Simulation summary

formula; case; functional; remark; core-level C 1s binding energy (from the vacuum level of the adsorbate-free surface, calibrated to one measured line) [eV]
bare hexagonal La2O3(0001) surface; "C atom (bonded to H and 2 C; one of 3 alike) of intact adsorbed aniline, at a coverage of 0.83/nm²"; r²SCAN ΔSCF on r²SCAN+rVV10 geometries; "its lab check passed, but had no case like this; a little less sure, as it converged slowly"; 289.48